Simulation summary

When Mn on 1L 1T-HfSe2 (one adsorbed atom) is calculated with r2SCAN+rVV10 (remark: may depend on the cell and k-mesh), the distance to the nearest Se atom (at its lowest site) is 2.40 Å, the height above the clean surface's outermost atom (at its lowest site) is 0.84 Å, the Bader charge (at its lowest site) is 1.01 e and the magnitude of its Hirshfeld spin moment (at its lowest site) is 4.24 μB.
We ran HISS on a Si dangling bond (backed by one Ge, one O and one Si) near the interface of HfO2/SiO2 on Si0.75Ge0.25(001) strained to Si (0.6 Å into the Si0.75Ge0.25 from interface 1, the upper (001) face of Si0.75Ge0.25 against SiO2, total charge 0, reaction: Si• + H2 → Si-H + H) (remark: one path at one site in one model; the same calculation in HSE06 missed its lab check) and found that its reaction energy from separated reactants to separated products is 0.93 eV.
We ran r2SCAN+rVV10 on a polar orthorhombic Hf0.5Zr0.5O2(111) thin film (space group Pca2_1) with rhodium (111) top and bottom electrodes shorted together (6 cation planes thick, ordered alloy, fcc Rh strained to fit the film, abrupt single-domain model, polarization counted from cubic fluorite, with 1/2 N added for each outermost cation at its top interface, polarized toward the top interface, at the interface that the polarization points away from) (remark: not checked against measurements) and found that its areal density of contacts from the film's O to the electrode's Rh is 11.0 per nm², its shortest length of contacts from the film's O to the electrode's Rh is 1.97 Å, its mean length of contacts from the film's O to the electrode's Rh is 2.17 Å, its areal density of contacts from the film's Zr to the electrode's Rh is 17.7 per nm², its shortest length of contacts from the film's Zr to the electrode's Rh is 2.91 Å and its mean length of contacts from the film's Zr to the electrode's Rh is 3.45 Å.
We ran RPBE//r2SCAN+rVV10 on the reaction O-ZnMe* + H2O → O-Zn(OH)* + CH4 (co-reactant's ligand exchange; following O-H* + ZnMe2 → O-ZnMe* + CH4; the grafted Zn is bonded to two O of the surface) on OH-functionalized amorphous InGaZnO4 (6.9 groups/nm²) (1.16 nm² supercell) (remark: not checked against measurements; one patch of a glass that a learned potential made) and found that its adsorption energy before reaction (negative if bound) is -0.19 eV, its reaction energy (from the separated reactants to the separated products) is 0.52 eV, its reaction energy (from the separated reactants to the separated products, at the best site found) is -0.62 eV, its reaction energy (from the separated reactants to the adsorbed products, before desorption) is 0.56 eV and its desorption energy of the gaseous product is -0.04 eV.
We ran HSE06 on r2SCAN geometries on a Ga atom (neighbours O at 1.84, 1.89 and 1.89 Å; H at 1.60 Å; nearest metal Zn at 2.84 Å; 1.6 Å from the defect) at an O vacancy holding one H (charge 0; as H on metal; the missing O was bonded to 2 Ga and 2 Zn; nearest metals Ga at 1.7 Å, Ga at 1.9 Å, Zn at 2.2 Å, Zn at 2.4 Å and Zn at 3.5 Å) in amorphous gallium zinc oxide with an atomic Ga:Zn ratio of 1:1 (remark: a learned potential made the glass; this form is never the stable one in HSE06) and found that its net s spin on the atom (in its PAW sphere) is 0.015 electrons, its net p spin on the atom (in its PAW sphere) is 0.020 electrons and its net d spin on the atom (in its PAW sphere) is 0.003 electrons.
When Tl substituting for Si at the 90° Shockley partial in Si (No. 227) (Burgers vector 1/6⟨112⟩, line along ⟨110⟩, glide plane (111), core structure: glide set, with the double-period reconstruction, one defect per 15.4 Å of line) is calculated with r²SCAN (remark: this method missed its lab check), the binding energy to the dislocation (positive if they attract, charge -1) is 0.77 eV and the binding energy to the dislocation (positive if they attract, charge 0) is 0.74 eV.
When Sn substituting for Ga near the a-Al2O3/a-InGa3Zn2O8 interface (0.7 Å into the amorphous InGa3Zn2O8 from interface 1, at a site bonded to 4 O, Fermi level at the VBM of amorphous InGa3Zn2O8, against grey Sn and α-Ga) is calculated with r²SCAN (remark: one site in one model; not checked against measurements), the formation energy (charge +1) is -0.56 eV and the formation energy (charge 0) is 1.77 eV.
We ran r2SCAN+rVV10 on layered hexagonal GaN alloyed with Mg and Mo (6.25% and 2.08% of the cation sublattice, respectively), flat layers imposed (unstressed, disorder represented by a single Ga44Mg3MoN48 quasirandom cell) (remark: not checked against measurements) and found that its energy relative to the wurtzite phase is 411.8 meV per formula unit.
When a Rh-for-Zn substitution in ordered ZnSe0.25S0.75 (No. 215) (atomically ordered alloy) is calculated with r2SCAN with HSE06 band edges (remark: a charge may not be stable), the highest stable charge is 2 e.
We ran RPBE//rev-vdW-DF2 on Rh(100): C2H4* → 2 CH2* and found that its activation barrier from the adsorbed reactant is 1.29 eV and its energy of the transition state relative to the gas-phase reactant is 0.63 eV.
We ran PBEsol on HSE06 geometries on the N-Zr pair (N_O–Zr_La) in hexagonal La2O3 (charge +3, spin 1/2, on the O site with 4 La at a mean 2.39 Å, about C1 symmetry, nucleus: La with 7 O at 2.31 to 2.94 Å and 1 N at 2.70 Å, 2.7 Å from the atom with the most spin) and found that its net spin on the atom (in its Voronoi cell) is 0.026 electrons.
We ran HSE06 on r2SCAN geometries on N_P at the In core of the 30° Shockley partial dislocation in InP (No. 216) (Burgers vector 1/6⟨112⟩, line along ⟨110⟩, glide plane (111), core structure: glide set, with its core atoms paired along the line, one defect per 16.7 Å of line) (remark: the same calculation in r2SCAN missed its lab check in Si) and found that its binding energy to the dislocation (positive if they attract, Fermi level 0.83 eV above the valence band) is 0.39 eV and its binding energy to the dislocation (positive if they attract, Fermi level 1.33 eV above the valence band) is 0.38 eV.